DFT results

Calculations on the reaction O(surface) + 1/2 S2(g) → S(surface) + 1/2 O2(g) on initially bare rutile GeO2(110), after replacing 1.9 O per nm² by S (1.07 nm² surface cell) with RPBE//r2SCAN+rVV10 (remark: not checked against measurements; sensitive to the slab's thickness) yield a mean energy change of the reaction on going from zero to this coverage of 1.76 eV.
With DFT-r2SCAN, we obtain for Cl_i in low-density a-InGaZnO4 (ρ = 4.75 g/cm³) (where the charge -1 state is a chloride ion with Cl bound to one In at 2.60 Å and one Zn at 2.71 Å, Fermi energy at the conduction band edge, relative to half a Cl2 molecule) (remark: a learned potential made the glass; not checked against measurements; one site in one model) an E_f (q = -1) of -1.58 eV.
With DFT-r2SCAN, we obtain for gallium diffusing interstitially in TaB2 (space group P6/mmm) (remark: not checked against measurements; the ideal crystal is unstable in this method) an Em in the (001) plane of 2.93 eV, an Em (3D), upper bound of 4.29 eV, a transition-state solution energy of Ga, highest saddle, vs. elemental bulk Ga of 11.41 eV, an energy of the true interstitial relative to the lowest-energy configuration, in which it occupies a host site of 3.93 eV and a diffusion barrier between interstitial sites, excluding paths that rest on a host atom's site of 0.37 eV.
Calculations on Pd_N in HfN (space group Fm-3m) with DFT-r2SCAN (remark: not checked against measurements) yield a heat of solution of palladium (references: bulk Pd, N2) of 6.55 eV.